r²SCAN run on C2GeO6 [Pa-3, #205] finished: magnetic moment per atom = 0.00 μB per atom
r2SCAN+rVV10 run on IrTe2Th3 [P4/mmm, #123] finished: mass per unit volume = 11.93 g/cm3, energy above the lowest-energy combination of other phases = 308 meV atom⁻¹, cohesive energy = 6.26 eV per atom, density of states at the Fermi energy = 0.88 per eV per atom
HSE run on Sr5W3O14 [Cc] finished: magnetic moment per atom = 0.00 μB per atom
r²SCAN run on LaMg2Ni9(01-12) surface [R-3m, #166] finished: γ_surf = 1.82 J/m²
r2SCAN+rVV10 run on CdInLiSe3 [Cm, #8] finished: mean atomic volume = 26.6 Å³/atom
GGA-PBEsol run on Zn2Ge3O8 [P4332], temperature: 300 finished: largest principal value of the PBEsol BTE lattice thermal conductivity tensor at room temperature = 10.20 W/(m K), orientation-averaged κph at room temperature with all elements monoisotopic, from PBEsol Boltzmann transport = 10.32 W/(m K), PBEsol-BTE ratio of four-phonon to total scattering for heat-transporting modes at room temperature = 3.8 %, phonon mean free path at 50% cumulative lattice thermal conductivity at room temperature (BTE, PBEsol) = 134.2 nm, κL along a at room temperature (PBEsol, phonon BTE) = 10.20 W/(m K), lattice thermal conductivity along the b axis at room temperature from the Boltzmann transport equation with PBEsol = 10.20 W/(m K)
HSE run on BaIn2Sb4 [Pnma, #62] finished: theoretical Eg = 0.55 eV; vs measured: band gap = 0.1 eV (approximate)
r2SCAN+rVV10 run on GePtTe [P2_13, #198] finished: formation enthalpy = -0.48 eV per atom
r²SCAN run on Al6BTa10 [P-31m, #162] finished: mean atomic volume = 16.3 Å³/atom
r²SCAN run on AuK2P [Cmcm, #63] finished: phonon thermal conductivity κph in the direction where it is highest, from the Boltzmann equation with r2SCAN at room temperature = 1.32 W/(m K)
HSE run on DyO2Rb [R-3m, #166] (remark: 4f levels left out) finished: theoretical minimum direct energy gap = 5.25 eV, theoretical energy gap including spin-orbit interaction = 5.02 eV
r²SCAN run on Al2Mg5Sr(010) surface [Immm, #71] finished: work function Φ = 3.43 eV
r²SCAN run on BaOTeZn [P6_3mc, #186] finished: shear modulus = 24 GPa, E = 61 GPa
PBE0 run on CsCl-type SSr finished: magnetic moment per atom = 0.00 μB per atom
r2SCAN+U run on M'-LuTaO4 [P2/c] finished: formation enthalpy = -3.62 eV per atom
r²SCAN run on AuNd3O [Cmcm, #63] (remark: without scattering by electrons; metallic, and in good metals electrons carry most of the heat; the lattice part leaves out scattering by electrons, so may be too high) finished: BTE-calculated LTC along the a axis at room temperature using r2SCAN = 2.43 W/(m K), κL along b at room temperature (r2SCAN, phonon BTE) = 1.25 W/(m K), κL along c at room temperature (r2SCAN-BTE) = 1.57 W/(m K), isotopically pure average lattice thermal conductivity at room temperature (r2SCAN, BTE) = 1.76 W/(m K), phonon thermal conductivity κph in the direction where it is highest, from the Boltzmann equation with r2SCAN at room temperature = 2.43 W/(m K)
r²SCAN run on Au2Y5(100) surface [C2/c, #15] finished: work function Φ = 2.89 eV
QSGW with the vertex run on Cd2P4SiSn [I-4, #82] finished: fundamental gap from vertex-corrected quasiparticle self-consistent GW = 1.98 eV, smallest direct gap in vertex-corrected quasiparticle self-consistent GW = 1.98 eV
r²SCAN run on O6Rb [C2/c, #15] finished: largest atomic magnetic moment = 0.49 Bohr magnetons, spontaneous magnetization = 0.00 T, energy by which FM order is favored over the best competing order = -7 meV per magnetic atom
HSE run on GdTa7O19 [P-6c2] finished: theoretical minimum direct energy gap = 4.80 eV, theoretical energy gap including spin-orbit interaction = 4.65 eV
r²SCAN run on HgNbTi2 [P4/mmm, #123] finished: formation enthalpy = -0.10 eV per atom
r²SCAN run on CrN2Th [P4/mmm, #123] finished: mean atomic volume = 13.2 Å³/atom
r2SCAN+rVV10 run on Ir5Ta [Cmmm, #65] finished: mean atomic volume = 14.5 Å³/atom
phonons alone in r2SCAN, at 300 K run on A15 AsV3 finished: electron MFP at room temperature (r²SCAN, incl. SOC correction if any) = 4.0 nm, electron-phonon resistivity ρe-ph at room temperature = 75.38 μΩ-cm